AM05 predicts that CsCl-type RuSi (Pm-3m) (+3.38% shear strain between [110] and [001]) has a DOS within ~0.2 eV of EF of 0.105 states/eV per atom, a strain energy per atom of 4.271 meV per atom and a shear stress component of 3.387 GPa.
r2SCAN+rVV10 predicts that GaZr2N (R-3m) has a DOS within ~0.2 eV of EF of 0.369 states/eV per atom and an average band velocity magnitude at EF of 4.884 10⁵ m/s.
DFT (PBEsol) predicts that PdMoNb (P4/nmm) has a DOS within ~0.2 eV of EF of 0.683 states/eV per atom, a modulus of rigidity (Hill average) of 75.62 GPa, a Young's modulus (Voigt–Reuss–Hill average) of 204.4 GPa, an elastic tensor component C11 of 319.2 GPa, an elastic tensor component C12 of 203.4 GPa and an elastic tensor component C13 of 175.2 GPa.
r2SCAN meta-GGA predicts that Ga3AlN3As (Cm) has a DOS within ~0.2 eV of EF of 0.062 states/eV per atom.